Simulation summary

Task: estimate the r²SCAN+U result for monoclinic NiCu2F8 (C2).
Answer: ρ 4.06 g/cm³ and energy above the convex hull of competing phases 61 meV per atom

Q: What does DFT (r2SCAN) give for orthorhombic La2Sr3As4 (Cmcm)?
A: The ρ is 4.73 g/cm³, the energy above the convex hull of competing phases is 59 meV per atom and the E_coh is 4.26 eV atom⁻¹.